crystal & symmetry & case & theory & remark & result \\
\hline
wurtzite GaN with 4.17% Ca and 4.17% Zr on the cation sublattice & - & stress-free, one quasi-random Ga44Ca2Zr2N48 cell, lowest unconstrained path found for polarization reversal in 48 formula units & LDA & not checked against measurements & energy barrier for polarization reversal 107.7 meV per formula unit \\
Mo (110), bare & - & reaction [C5H7O2]* + MoCl5 → Cl* + [C5H7O2]MoCl4* at a full inhibitor layer of acetylacetone (enol) (bound by Hacac → C5H7O2* + ½ H2; 3.3 per nm²), 1.54 nm² cell & optB88-vdW//r2SCAN+rVV10 & not checked against measurements; from a constrained structure, not a true saddle; the adsorbed precursor is ionized, so this holds only at about one per cell & activation barrier from the adsorbed state 1.23 eV \\
Na + Tc system (two neutral atoms in free space) & - & lowest electronic state found, head-on collision, by centre-of-mass energy & scalar-relativistic ωB97M-V & not checked against measurements & distance of closest approach r0 at E = 1000 eV 0.4907 angstrom; distance of closest approach r0 at E = 3000 eV 0.3219 angstrom \\
tetragonal ZrO2:Si (P42/nmc, Si at 6.25% of cations) & - & clamped to the polar phase's (001) plane at -1% biaxial strain, in its own lowest orientation, one quasi-random Zr30Si2O64 cell & r2SCAN+rVV10 & the tetragonal cell is distorted, and is tetragonal only on average & effective number of nearest neighbors of Si 4.0; average first-shell bond length of Si 1.669 angstrom; effective number of nearest neighbors of Zr 6.4; average first-shell bond length of Zr 2.132 angstrom; effective number of nearest neighbors of O 3.0; average first-shell bond length of O 2.074 angstrom \\
formation of SiH(OH)2(SiH3) and SiH4 from H2O and SiH(OH)(SiH3)2 in aqueous solution & - & undissociated molecules at 1 mol/L in pure water, no explicit solvent & DLPNO-CCSD(T)/CBS//B3LYP-D4 plus ωB97M-V/SMD solvation & checked against only a few measurements & ΔrG(25 °C) -104.3 kJ/mol \\
Σ29(520) symmetric tilt grain boundary about the [001] axis in fcc Rh & - & - & PBEsol & the same calculation in r2SCAN missed its lab check & GB energy 1.805 J m⁻² \\
LaAuSb & P63/mmc & r2SCAN structure & PBEsol & without dispersion, so weakly bound layers or chains may lie too far apart; its Fermi surface is small, so slight doping could change this greatly & ρ₀λ product along a (constant mean free path approximation) 227 ×10⁻¹⁶ Ω m²; ρλ along the c axis at constant λ 526 ×10⁻¹⁶ Ω m²; ρλ (constant λ, from direction-averaged σ) 280 ×10⁻¹⁶ Ω m² \\
β-Si3N4 & - & Pt substituting for Si (Pt(Si)), net spin 1 μB at charge -1 and 0 μB at charge -2 & HISS & the spin is unsure & ΔQ (-1/-2) 2.98 amu^½ Å; largest atomic displacement between the -1 and -2 charge states 0.18 angstrom \\
the gas-phase dissociative ionization e⁻ + BOCl2 → BOCl⁺ + Cl + 2 e⁻ & - & - & CCSD(T)//ωB97X-D3(BJ) & not checked against measurements & thermodynamic threshold energy at 0 K 13.46 eV \\
Ru (0001), bare & - & HfCl4 adsorbed on a full inhibitor layer of acetylacetone (enol) (bound by Hacac → C5H7O2* + ½ H2; 2.5 per nm²), less one molecule per cell,, 1.57 nm² cell & r2SCAN+rVV10 & - & nearest-neighbour distance from the molecule's Cl to surface Ru 2.47 angstrom; closest approach of the molecule's Hf to any inhibitor O atom 2.09 angstrom; z-position of the precursor Hf relative to the top heavy atom of the undisturbed layer 1.2 angstrom; Bader charge of the adsorbate -0.05 e \\
AlN & P63mc, no. 186 & Al knock-on, wurtzite structure, bonded to 4 N, 192-atom cell at 0 K, kicked along [0.91 -0.22 -0.69 -1], 48° from pointing at a bonded neighbour, on a line that passes 0.9 Å from the N atom 4.3 Å ahead, one trajectory after a recoil of 42.8 eV & r2SCAN molecular dynamics & - & final number of aluminum vacancies (V_Al) 1; final number of nitrogen vacancies (V_N) 0.00; total number of atoms left in interstitial, off-lattice or antisite positions 1; N_repl (same-species replacements) 0.00; final PKA distance d_final from its starting site 4.4 angstrom \\
monoclinic ZrO2 & - & N–H complex (N(O)–H(i)), charge -1, spin 1/2, on the O site with 3 Zr at a mean 2.09 Å, about C1 symmetry, nucleus: Zr with 7 O at 2.03 to 2.28 Å, 3.35 Å from the atom with the most spin & r2SCAN on HSE06 geometries & hardly checked against measurements for such a metal; this charge is never the stable one; much of the isotropic part may be the PAW potential's error; the isotropic part is numerically unsure by about 3 MHz; the orbital term is left out, and may be large; the isotropic part lacks core polarization; in a test radical the isotropic part was over 25% off the all-electron value & a_iso(⁹¹Zr) 10.4 MHz \\
a-GaZnO (Ga:Zn = 2:1) & - & Ga atom (bonded to 4 O; 2.62 Å from the defect) at interstitial H (charge -1; as a hydroxyl; nearest metals Ga at 2.4 Å, Ga at 2.4 Å, Ga at 2.5 Å, Ga at 2.5 Å and Ga at 2.6 Å) & LAK on r2SCAN geometries & such values missed their lab check; a learned potential made the glass; metals trap two of the electrons, and in HSE06 such forms are almost never as stable as charge +1 & ⁷¹Ga quadrupole coupling constant (C_Q) -14.8 MHz \\
amorphous SiO2 (1.4 free OH nm⁻²) & - & one impact of a neutral 35 eV Ar atom, incident along the normal, aimed at a point 0.1 Å from the highest Si atom, on a line that passes 1.28 Å from O at the top and 1.96 Å from H 0.1 Å above the top, slab at 0 K, at the moment of the greatest force on the projectile & r2SCAN+rVV10 on r2SCAN geometries & not checked against measurements; one trajectory, not a mean; a learned potential made the glass & E_pot relative to the resting slab plus the isolated projectile 16.29 eV \\
gas-phase ion-pair formation e⁻ + InEt2Cl → InEt2⁺ + Cl⁻ + e⁻ & - & - & r2SCAN-D4//ωB97X-D3(BJ) & not checked against measurements & thermodynamic threshold energy at 0 K 6.47 eV \\
3C-SiC & - & vacancy–H complex (V(C)–H(i)), in its lowest form at each charge & DD-r2SCAN & not checked against measurements & minimum principal component of the elastic dipole tensor for q = 0 (positive = expansive) -12.0 eV; intermediate eigenvalue of the elastic dipole tensor in charge state 0 (positive for lattice expansion) 7.4 eV; highest principal component of the elastic dipole tensor, P_max (charge state 0, positive for expansion of the host) 10.8 eV \\